Simulation summary

An O atom (bonded to 1 In and 2 Ga at 1.89 to 2.10 Å) in low-density a-InGaZnO4 (ρ = 5.24 g/cm³) (quenched structure 7, no defects) was studied in r²SCAN (remark: such values missed their lab check; a learned potential made the glass), where its quadrupole coupling C_Q of ¹⁷O equals 5.72 MHz and its field-gradient asymmetry η equals 0.11.

cyclo[C(CO)CHCHCHCH]* on Rh(211) was studied in r²SCAN+rVV10//rev-vdW-DF2 (remark: the same calculation in rev-vdW-DF2 missed its lab check on binding energies; the slab's lower magnetic state isn't used), where its harmonic free energy of adsorption at 10 Pa (200 °C) equals -2.82 eV, its harmonic free energy of adsorption at 10 Pa (300 °C) equals -2.51 eV and its harmonic free energy of adsorption at 10 Pa (400 °C) equals -2.20 eV.

an adsorbed platinum cluster of 3 atoms on single-layer WS2 (adsorption only, no surface reaction) was studied in rev-vdW-DF2 (remark: the same calculation in r2SCAN+rVV10 missed its lab check), where its energy of the heaped or upright form less the flat-lying form equals -0.76 eV.

Within r²SCAN + T-matrix and Boltzmann transport, a Bi atom occupying an Al lattice site in wurtzite AlN (P63mc, hexagonal) (charge state +2, free-carrier scattering neglected, defect concentration 1 × 10²⁰ cm⁻³, directionally averaged) (remark: this method missed its lab check on dopants that give free carriers; the defect's scattering is probably a little low) is found to have a reduction of the lattice thermal conductivity at 300 K of 69 % and an added thermal resistivity at 300 K of 6.6 m K/kW.

A P-on-Ca substitution (P_Ca) in calcium difluoride (Fm-3m) was studied in HSE06, where its emission width at 300 K (hole capture at charge 0) equals 0.99 eV.

the gas-phase dissociative electron attachment e⁻ + InH2Me → InH2⁻ + CH3 was studied in CCSD(T)//ωB97X-D3(BJ) (remark: not checked against measurements), where its thermochemical threshold energy at 0 K equals 1.32 eV.

Within rev-vdW-DF2, bond cleavage in H2O* to yield OH* and H* on Ru(10-15) with an acetylacetonate adlayer of 1.8 ligands nm⁻² (1.69 nm² cell, acac: acetylacetonate) (remark: not checked against measurements) is found to have a reaction energy (each species adsorbed separately) of -0.49 eV.

Within LDA, perovskite SrTiO3:Y,Al (3 Y_Sr + 3 Al_Ti per 8 f.u.) (space group P1, single quasi-random configuration, relaxed stress-free cell, referred to pseudocubic axes a ≤ b ≤ c) (remark: not checked against measurements) is found to have a lattice constant a of 3.772 Å, a lattice constant b of 3.775 Å, a lattice constant c of 3.793 Å, a volume per formula unit of 54.01 Å³, a mean bond angle at the anions that join octahedra of 160.5 degrees and a largest deviation of a cell angle from 90° of 0.1 degrees.

An O-on-P substitution (O_P) in B3 aluminum monophosphide (q = -1, O relaxed off-site, no electron–phonon scattering, defect density 1e20 cm⁻³) was studied in PBEsol (partly with r²SCAN force constants) + T-matrix and Boltzmann transport (remark: the same calculation in r2SCAN missed its lab check on dopants that give free carriers; the defect's scattering is probably a little low), where its lattice thermal conductivity at 300 K (free paths limited by boundaries to 20 nm) equals 8.54 W/(m K), its lattice thermal conductivity at 300 K (free paths limited by boundaries to 100 nm) equals 15.8 W/(m K) and its lattice thermal conductivity at 300 K (free paths limited by boundaries to 1000 nm) equals 27.1 W/(m K).

Within ωB97X-D3(BJ), the transition state of the gas-phase reaction Hf(CH3O)3Cp + Si(OH)2(OSiH3)2 → Hf(OSi(OH)(OSiH3)2)(CH3O)3 + CpH (singlet path; second reactant: a molecular model of a geminal silanol; surface modeled: silica) is found to have a magnitude of the imaginary frequency of 1239 cm-1 and a total Hirshfeld charge on the first reactant's atoms of 0.09 e.

the Σ5 (310)[001] symmetric tilt grain boundary in bcc Ta was studied in r²SCAN (remark: this method missed its lab check), where its grain boundary energy equals 1.425 J/m² and its excess volume per area equals 0.30 Å.

the dissociation of adsorbed CH3NH into adsorbed CH3 and NH on the Al-terminated Al3Ti(110) surface was studied in harmonic transition-state theory on RPBE//rev-vdW-DF2, where its log10 of the forward rate constant in s⁻¹ (200 °C) equals -5.1, its log10 of the forward rate constant in s⁻¹ (300 °C) equals -1.8, its log10 of the forward rate constant in s⁻¹ (400 °C) equals 0.6 and its log10 of the backward rate constant in s⁻¹ (300 °C, per site at unit coverages) equals -6.7.

Within ωB97M-V//r²SCAN+rVV10, the reaction Hf(acac)3* + F* + Hacac(g) → Hf(acac)4* + HF(g) at a top Hf atom (originally bonded to 6 F) on HfF4 in the amorphous phase (A = 1.39 nm² per surface cell) (remark: not checked against measurements; a state may be metastable; crowded by its periodic images; includes a rearrangement of the surface; one site of one small amorphous model) is found to have a reaction energy of the ligand's uptake of 0.79 eV.

Within optB88-vdW//rev-vdW-DF2, Ir(C2H4)Cl2/Ir(111) (remark: the same calculation in rev-vdW-DF2 missed its lab check; some starts fell apart, so it may be short-lived) is found to have a formation energy (against Ir(s), CH4(g), HCl(g) and H2(g)) of 0.31 eV.

Within HSE06-D3(BJ)//r²SCAN+rVV10, the reaction Al* + F* + Hacnac(g) → Al(acnac)* + HF(g) (acnac = 4-iminopent-2-en-2-olate) at a top Al atom (originally bonded to 5 F) on fivefold-coordinated site on the α-AlF3 (01-12) surface (A = 1.92 nm² per surface cell) (remark: not checked against measurements) is found to have a reaction energy of the ligand's uptake of -1.00 eV.

Al(C2H5)2Br adsorbed on Al/Sc-terminated Al3Sc(111) was studied in detailed balance with unit sticking on RPBE//rev-vdW-DF2 (remark: the same calculation in rev-vdW-DF2 missed its lab check on binding energies; some starts fell apart, so it may be short-lived), where its log10 of the desorption rate constant in s⁻¹ (200 °C) equals 12.3, its log10 of the desorption rate constant in s⁻¹ (300 °C) equals 13.1 and its log10 of the desorption rate constant in s⁻¹ (400 °C) equals 13.7.